DFT results

Crystal & Space group & Case & Theory & Remark & Result \\
\hline
Cs$_{2}$AuAs & Cmcm, orthorhombic & biaxial ε$_{∥}$ = -1.5%, (001) plane & PET-MAD-S 1.6 (machine-learned potential) & - & energy difference ΔE with respect to the unstrained lattice 1.959 meV/atom; average in-plane stress (tensile positive) -0.534 GPa \\
Ca$_{2}$PdCuAl$_{4}$ & Amm2, orthorhombic & - & hybrid DFT (HSE06) & without LO-TO splitting & highest phonon wavenumber at q = 0 (without LO–TO splitting) 313 cm⁻¹ \\
Rb$_{3}$NaAuICl$_{2}$ & Pm, monoclinic & +0.75% shear, axes [100] and [010] & PET-OMAD-S (machine-learned potential) & - & energy difference ΔE with respect to the unstrained lattice 0.038 meV/atom; shear stress 0.046 GPa \\
CuGaSn & F-43m, cubic & - & DFT (PBEsol) & - & C$_{44}$ 21.13 GPa; Poisson's ratio (Voigt–Reuss–Hill average) 0.372; v$_{L}$ (polycrystal) 3.829 km/s; transverse elastic wave velocity in the polycrystal 1.728 km/s; Debye temperature (elastic) 218.4 K \\
Rb$_{2}$H$_{2}$S & I4/mmm, tetragonal & - & DFT (PBEsol) & - & volume 22.6 Å³/atom \\
Nb$_{2}$MoAu$_{2}$ & I4/mmm, tetragonal & - & optB88-vdW & - & density of electronic states g(E) within roughly 0.2 eV on either side of the Fermi level 0.552 states/eV per atom \\
ZnAl2GeN4 & Pm & - & r2SCANh & - & calculated E$_{g}$ (direct) 2.853 eV \\
Cs$_{4}$H$_{4}$TeS$_{3}$ & Cm, monoclinic & - & hybrid DFT (HSE06) & - & calculated E$_{g}$ (direct) 2.190 eV \\
AsTe$_{2}$ & C2/m, monoclinic & - & DFT (r2SCAN) & - & formation energy per atom 0.06 eV per atom \\
Al$_{7}$N$_{2}$P$_{5}$ & R3m, rhombohedral & - & optB88-vdW & - & calculated E$_{g}$ (direct) 0.362 eV \\
InAl4P3As2 & R3m & - & GFN1-xTB (tight binding) & - & lowest zone-centre optic mode frequency (negative when imaginary) 25.20 cm⁻¹ \\
Li$_{3}$N & Pm-3m, cubic & uniaxially strained by +1% along [001] & PET-MAD-S 1.6 (machine-learned potential) & - & energy difference ΔE with respect to the unstrained lattice 0.508 meV/atom; uniaxial stress σ (positive in tension) 1.104 GPa \\
HfSnS$_{2}$Te$_{2}$ & P3m1, trigonal & - & r2SCAN+D3(BJ) & - & lowest zone-centre optic mode frequency (negative when imaginary) 19.36 cm⁻¹ \\
MgHg2Se2Te & Imm2 & - & r2SCAN0 & - & calculated E$_{g}$ (direct) 1.700 eV \\
Zr$_{3}$TaCN$_{3}$ & Amm2, orthorhombic & - & DFT (PBEsol) & - & bulk modulus B 278 GPa \\
SrLaIr & Cmcm, orthorhombic & - & DFT (r2SCAN) & without LO-TO splitting & highest phonon wavenumber at q = 0 (without LO–TO splitting) 127 cm⁻¹ \\
Zr$_{4}$GeSi & I422, tetragonal & biaxial ε$_{∥}$ = -4.5%, (100) plane & hybrid DFT (HSE06) & - & calculated bandgap 0.00 eV \\
Zr$_{2}$AlN & R-3m, rhombohedral & - & DFT (r2SCAN) & - & volume 16.4 Å³/atom \\
ZrAuAl & F-43m, cubic & biaxial ε$_{∥}$ = -1%, (001) plane & DFT (r2SCAN) & - & theoretical density 8.497 g/cc; mean nearest-neighbour (NN) spacing 2.715 angstrom; shortest Au–neighbor distance in the first coordination shell 2.715 angstrom; first-shell Au bond distance (max.) 2.715 angstrom; lattice strain Δd/d$_{0}$ of the (001) planes 1.009 % \\
CaCo$_{2}$SiGe & I4mm, tetragonal & - & hybrid DFT (HSE06) & - & lowest zone-centre optic mode frequency (negative when imaginary) 200.2 cm⁻¹ \\
CsKSe & R-3m & - & r2SCAN+D4 & - & calculated bandgap 2.31 eV \\
LaRuGe$_{2}$ & R-3m, rhombohedral & - & PET-OMat-S (machine-learned potential) & - & volume 20.6 Å³/atom \\
Sc$_{2}$RuCo & Fm-3m, cubic & - & DFT (r2SCAN) & - & a-axis lattice constant 6.309 angstrom; theoretical density 6.609 g/cc; mean nearest-neighbour (NN) spacing 2.732 angstrom \\
Ga$_{3}$AlPAs$_{3}$ & Amm2, orthorhombic & - & SCAN+rVV10 & doubtful: it includes the strain energy of another functional's geometry & formation energy per atom -0.43 eV per atom \\